DFT results

Formula & Space group & System & Theory & Remark & Result \\
\hline
SnZnPAs & No. 24 & biaxially strained by -3% in the (001) plane & PBE & - & maximum distance from Zn to its first-shell neighbors 2.469 angstrom; strain perpendicular to the (001) plane 2.793 % \\
Fe-Pd-Cu-Al compound FePd3Cu3Al & No. 115 & biaxially strained by +1.6% in the (001) plane & EAM (force field) & - & E_strain 1.631 meV/atom; average in-plane stress (tensile positive) 1.100 GPa \\
VHf4CN4 & No. 160 & - & PBEsol & - & magnetic moment per atom 0.00 μB per atom \\
Mn3NiSn2O8 (manganese nickel tin oxide) & No. 74 & - & PBE+U & - & atomic volume 12.7 Å³/atom \\
KTlAl2Cl8 (potassium thallium aluminum chloride) & No. 65 & - & HSE06 & - & calculated minimum direct band gap 5.197 eV \\
IrRuCl6 (iridium ruthenium chloride) & - & two-dimensional structure & PW91 & - & work function 5.70 eV \\
CsH2AsO4 & No. 4 & - & PBE & without LO-TO splitting & ω_max(Γ) 2678 cm^-1 \\
BaSrNb2O6 (barium strontium niobium oxide) & No. 225 & biaxially strained by -1.5% in the (001) plane & MACE-MPA-0 (machine-learned potential) & - & E_strain 7.109 meV/atom; average in-plane stress (tensile positive) -5.675 GPa \\